First-principles data

Q: What does HSE06 on r2SCAN geometries give for an O atom (bonded to 3 Ga at 1.84 to 1.95 Å) (the lower in coupling of 2 such) in amorphous In-Ga-O with In:Ga = 1:5 (defect-free, quenched sample 2) (remark: such values missed their lab check; a learned potential made the glass)?
A: The oxygen-17 quadrupolar coupling C_Q is 4.98 MHz.

Q: What does r2SCAN+rVV10//rev-vdW-DF2 give for O atom transfer from adsorbed MoO$_{2}$Br$_{2}$ to the Si-terminated Mo$_{3}$Si(110) surface, leaving MoOBr$_{2}$* (remark: the same calculation in rev-vdW-DF2 missed its lab check; it probably has a faster way to split)?
A: The E$_{a}$ from the adsorbed reactant is 0.82 eV and the saddle-point energy with respect to the gaseous reactant is -2.80 eV.

Task: estimate the PBEsol on r2SCAN geometries result for the shifted antiphase boundary on (110) in CdTe (space group F-43m) (after sliding sideways from the ideal structure) (remark: not checked against measurements).
Answer: planar fault energy 268 mJ/m²

Task: estimate the r2SCAN+rVV10 result for the band of the N-C stretch of CH3 bonded to N (mixed with the skeletal bend at Hf bonded to three N and O; N-C stretch of CH2 bonded to C and N; the higher in wavenumber of 2 such; 2 modes per cell) at the reacting site before the step O-H* + O-Hf(NEtMe)3* → (O)2Hf(NEtMe)2* + HNEtMe (earlier: Hf(NEtMe)4 binds at O-H and loses NEtMe as HNEtMe) on amorphous SiO2 with 4.1 OH per nm² (1.5 nm² cell) (remark: one small patch, and a learned potential made the glass).
Answer: bond length averaged over the stretching bonds 1.463 Å, Cartesian interatomic force constant along the bond 18.6 eV/Å² and weight of the assigned motion in the band 19 %

Q: What does HSE06-D3(BJ)//r2SCAN+rVV10 give for the reaction MoO2Cl* + H2 → MoHO2* + HCl on hydroxylated monoclinic ZrO2(-111), with 4.5 bridging OH per nm², carrying the product of O-H* + MoO2Cl2 → O-MoO2Cl* + HCl (1.33 nm² cell) (remark: not checked against measurements; the precursor's own reaction is doubtful)?
A: The activation barrier relative to the adsorbed state is 1.73 eV, the saddle-point energy relative to the isolated reactants is 1.52 eV, the reaction energy to the adsorbed products, relative to the separated reactants is 1.25 eV, the reaction energy from the separated reactants to the separated products is 1.54 eV and the energy required to desorb the gaseous product is 0.29 eV.

Task: estimate the ωB97X-D3(BJ) result for gaseous MnO⁺ (quintet, cation of: manganese monoxide).
Answer: zero-point energy correction 0.041 eV and vibrational frequency (harmonic) 662 1/cm

Q: What does DD-r2SCAN give for an O-site vacancy in rhombohedral lanthanum aluminium oxide (space group No. 167) (in its lowest form at each charge) (remark: rough, as the host's stress is far from linear; not checked against measurements)?
A: The lowest eigenvalue of the elastic dipole tensor in charge state +2, with the Fermi level at the VBM (positive for lattice expansion) is -1.2 eV, the intermediate principal value of the elastic dipole tensor (positive = expansive) for charge state +2, Fermi level at the VBM is -0.2 eV and the largest eigenvalue of the defect force-dipole tensor at charge +2, with the Fermi level at the valence band edge (positive when the defect expands the lattice) is 2.0 eV.

Q: What does LAK + Boltzmann transport give for hcp Ru(0001) roughened by 0.25 monolayer of its own atoms on random lattice sites (mean of 2 samples, 101 Å² surface cell) (remark: the same calculation in r2SCAN missed its lab check)?
A: The surface diffuseness 1 − p (0 = fully specular) is 0.698 and the Δρ·d per surface, thick-film limit is 5.00 μΩ cm nm.

Task: estimate the r²SCAN result for a Zn atom (bonded to 4 O; 3.33 Å from the defect) at an O vacancy (charge 0; the missing O was bonded to 1 In, 1 Ga and 1 Zn; nearest metals Zn at 2.2 Å, In at 2.2 Å, Ga at 2.6 Å, Zn at 3.2 Å and Zn at 3.3 Å) in underdense amorphous InGaZnO$_{4}$ of density 5.53 g/cm³ (remark: not checked against measurements; a learned potential made the glass; it may ionize in a larger cell; with the core hole its sign may differ).
Answer: Zn 1s XPS binding energy shift (initial-state approximation) referenced to the mean of all Zn sites in the defect-free film 0.34 eV and ΔE$_{B}$(Zn 1s, initial state) with respect to the same site in the defect-free cell 0.21 eV

Q: What does B2GP-PLYP-D3(BJ)//ωB97X-D3(BJ) give for the gas-phase dissociative electron attachment e⁻ + SbFCl2 → SbFCl⁻ + Cl (remark: not checked against measurements; a ground state's spin is unsure)?
A: The E$_{th}$ (thermochemical, 0 K) is 1.85 eV.

Task: estimate the r2SCAN+rVV10//rev-vdW-DF2 result for the reaction 4/3 RhAl(s) + Rh(CH2CHCH2)(CO)2(g) → 2/3 Al2O3(s) + 7/3 Rh(s) + 15/4 C(s) + 5/4 CH4(g) (remark: this method missed its lab check, putting depositions too far uphill).
Answer: ΔE$_{elec}$ of reaction -7.45 eV, Δ$_{r}$G at 200 °C, p$_{i}$ = 1 bar for every gas -6.85 eV, Δ$_{r}$G at 300 °C, p$_{i}$ = 1 bar for every gas -6.73 eV and Δ$_{r}$G at 400 °C, p$_{i}$ = 1 bar for every gas -6.60 eV

Q: What does B2GP-PLYP-D3(BJ)//ωB97X-D3(BJ) give for gaseous La(iPr-fmd) (name: (N,N'-diisopropylformamidinato)lanthanum) (remark: not checked against measurements; a ground state's spin is unsure; spin-contaminated)?
A: The vertical electron affinity is 0.01 eV and the adiabatic electron affinity E$_{ea}$ is 0.13 eV.

Task: estimate the r2SCAN+rVV10//rev-vdW-DF2 result for C6* (chain) → 2 CCC* on Ir(111) (chain-C6: a chain of bare carbon atoms) (remark: not checked against measurements).
Answer: reaction energy E$_{rxn}$, non-interacting separate adsorbates 0.55 eV

Q: What does PBEsol on r2SCAN+rVV10 geometries give for Ta substituting for Al at the 180° domain wall on (10$\bar{1}$0) in wurtzite AlN (the zigzag inversion boundary IDB*, charge +2, one defect per 185 Å² of wall, wall moving held flat) (remark: not checked against measurements)?
A: The domain-wall motion barrier without the defect, for the same wall area is 5.594 eV.

Task: estimate the rev-vdW-DF2 result for CH$_{2}$CCH adsorbed on the Al/Sc-terminated Al$_{3}$Sc(111) surface (remark: this method missed its lab check).
Answer: ΔE$_{form}$ (ref. CH$_{4}$(g) and H$_{2}$(g)) 3.31 eV

Task: estimate the HSE06 on r2SCAN+rVV10 geometries result for HfO$_{2}$ in the tetragonal P42/nmc phase with 3.12% silicon substitution on the cation sublattice (stress-free, one quasi-random Hf31SiO64 cell) (remark: the same calculation in r2SCAN+rVV10 missed its lab check).
Answer: energy referenced to the polar Pca21 structure 25.5 meV per formula unit

Q: What does r²SCAN give for an O vacancy near the interface of amorphous SiO2 on amorphous InGaZnO4 (model 2) (6.6 Å into the amorphous InGaZnO4 from interface 1) (remark: one site in one model; shallow levels aren't counted; a nearby site is lower; a lower state of another sort isn't counted; a lower structure may be missing)?
A: The lowest-formation-energy charge state with the Fermi level at the valence band edge of amorphous InGaZnO$_{4}$ is 2 e and the q at E$_{F}$ = E$_{CBM}$ of amorphous InGaZnO$_{4}$ is 0.00 e.

Q: What does rev-vdW-DF2//r2SCAN+rVV10 give for the reaction NH3(g) + CH3* → NH2* + CH4(g) (exchange with a surface group; the molecule's H atom bonds to the surface group's C atom, and the rest of the molecule stays on the surface) at a surface Ga atom on otherwise H-covered GaN(0001) (H on three top atoms in four, a neighbouring Ga bears H, 1.05 nm² cell) (remark: not checked against measurements)?
A: The adsorption energy prior to reaction, negative for binding is -1.73 eV, the reaction energy from separated reactants to separated products is -0.70 eV and the energy of the adsorbed products relative to the separated reactants, before desorption is -0.53 eV.

Q: What does PBE0-D3(BJ) give for the gas-phase reaction HfCl4 + H2S → HfCl3(SH) + HCl (remark: not checked against measurements)?
A: The ΔrH(298 K) is 62.6 kJ/mol and the entropy of reaction at 298 K and 1 bar is 19 J/(mol K).

Task: estimate the r²SCAN result for Mg on the Mo site in cubic Mo$_{3}$Al (space group No. 223) (remark: not checked against measurements).
Answer: ΔE$_{f}$ relative to the most stable Mg site (Mo-rich limit set by E$_{f}$ = 0 for a native defect) 1.94 eV, ΔE$_{f}$ relative to the most stable Mg site (Al-rich limit set by E$_{f}$ = 0 for a native defect) 0.00 eV and formation energy relative to the most stable Mg site, at the midpoint of the chemical potential range 0.56 eV

Q: What does r2SCAN+rVV10 give for the etch step *AlF3 + HF(g) → *AlF3-F + H (on 1 O) (HF splitting its H-F bond) on fluorinated α-Al2O3(1-102), with 8.2 terminal F and 8.2 bridging F per nm² (1.22 nm² cell) (remark: not checked against measurements; the surface is metastable, as it has a lower form)?
A: The pre-reaction adsorption energy (negative = favorable) is -1.55 eV.

Task: estimate the transition-state theory on rev-vdW-DF2//r2SCAN+rVV10 result for the reaction BH* → B* + H* (decomposition of an adsorbed fragment; the group's H moves to a surface Ge atom that is bonded to its site) bridging neighbouring atoms of two dimers in one row (Ge and Ge) on otherwise adsorbate-free Ge(001)-(2×1) (2.56 nm² cell) (remark: r2SCAN+rVV10 missed its lab check on barriers; a higher saddle may lie on the way; other bonds change too; the surface rearranged as it relaxed).
Answer: common logarithm of the reaction rate constant over the barrier (s⁻¹) at T = 300 °C -2.3, common logarithm of the reaction rate constant over the barrier (s⁻¹) at T = 400 °C 0.1 and common logarithm of the reaction rate constant over the barrier (s⁻¹) at T = 500 °C 1.8

Task: estimate the r²SCAN result for polar orthorhombic (Pca21) HfO2 with Ta on 3.12% of the cation sites and N on 1.56% of the anion sites (stress-free, one quasi-random Hf31TaO63N cell, single domain, axis 1 the long one and 3 along the polarization as counted from fluorite) (remark: not checked against measurements).
Answer: stiffness coefficient C44 97 GPa, stiffness coefficient C55 93 GPa and stiffness coefficient C66 136 GPa

Task: estimate the HSE06 on r2SCAN geometries result for an O atom (bonded to 2 In, 1 Ga and 1 Zn at 1.93 to 2.26 Å) in amorphous mixed oxide of indium, gallium and zinc in the atomic proportions 4:1:1 (defect-free, quenched sample 3) (remark: such values missed their lab check; a learned potential made the glass).
Answer: oxygen-17 quadrupolar coupling C_Q 3.23 MHz

Task: estimate the r2SCAN + Boltzmann transport with electron-phonon scattering result for cubic CrGa$_{4}$ (space group No. 229) (remark: this method missed its lab check).
Answer: phonon contribution to the electrical resistivity at 295 K 22.4 μΩ-cm and electron mean free path λ at 295 K, from the ρλ product and the phonon-limited resistivity 48.7 nm

Q: What does RPBE//rev-vdW-DF2 give for I atom transfer from adsorbed SiI$_{3}$ to the Si-terminated CoSi$_{2}$(111) surface, leaving SiI$_{2}$*?
A: The E$_{a}$ from the adsorbed reactant is 0.10 eV.

Q: What does rev-vdW-DF2 give for SiCl adsorbed on the O-precovered (12.1 nm⁻²), Si-terminated (112) surface of tetragonal MoSi$_{2}$ (1.24 nm² cell) (remark: the surface itself rearranges; the layer rearranges into a lower form than its reference; may include a further rebuilding of the surface)?
A: The shortest silicon-silicon bond from adsorbate to surface is 2.39 Å and the Si-Cl bond length of the adsorbed species is 2.09 Å.

Task: estimate the DLPNO-CCSD(T)/CBS//B3LYP-D4 plus ωB97M-V/SMD solvation result for the aqueous cleavage of the Si-Si bond of Si(OH)3-SiH2CH3 (a cluster model of carbon-doped silicon) by OH⁻ (3 further explicit waters, etchant at 1 mol/L, associative path) (remark: this method missed its lab check).
Answer: G(reactant complex) − G(separated reactants) at 25 °C -10.0 kJ/mol, Gibbs free energy of the first transition state (Si-O bond formation) relative to the separated reactants at 25 °C 39.4 kJ/mol, free energy of the adduct intermediate relative to the isolated reactants at 25 °C 20.6 kJ/mol, G$_{TS2}$ − ΣG(isolated reactants) at 25 °C (cleavage of the Si–Si bond and transfer of H) 43.3 kJ/mol and relative Gibbs energy of the post-reaction complex (25 °C, separated reactants as zero) -124.3 kJ/mol

Q: What does optB86b-vdW give for monolayer PtS2 on a polar monolayer of CuInP2S6 (√3×√3 on 1×1 cells, rotated by 30°, the polar layer strained to fit, the polar layer's dipole towards PtS2, which lies on its side with the Cu) (remark: not checked against measurements)?
A: The conduction band offset of PtS$_{2}$ relative to the polar layer is -0.617 eV and the conduction band minimum of PtS$_{2}$ relative to the vacuum level below the polar layer is -5.227 eV.

Task: estimate the PBE0-D3(BJ)//ωB97X-D3(BJ) result for the product complex of the gas-phase ligand exchange Cu(acac)2 + BH3 → CuH(acac) + BH2OC(CH3)(CHC(CH3)(O)) (doublet; acac: acetylacetonate) (remark: not checked against measurements).
Answer: relative enthalpy at 298 K (vs. separated reactants) -88.7 kJ/mol

Q: What does PBEsol ΔSCF on r2SCAN+rVV10 geometries give for an O atom (bonded to H and C, and to Si of the surface; donating an H bond to O) of intact adsorbed acetylacetone (enol) on pristine NiSi(010) in the Pnma setting with b as the smallest lattice parameter (coverage 0.89 per nm²) (remark: not checked against measurements; the thin slab distorts; the surface is metastable, as it has a lower form)?
A: The core-level O 1s binding-energy shift (relative to O bonded to H and C in gaseous Hacac, after adding the adsorbate-free surface's work function) is -0.60 eV.

Task: estimate the r2SCAN-D4//PBE0-D3(BJ) result for the gas-phase reaction Cr(iPr-fmd)3 → Cr(iPr-fmd)2 + iPr-fmd (iPr-fmd: N,N'-diisopropylformamidinato) (remark: not checked against measurements).
Answer: BDE at 298 K 296.0 kJ/mol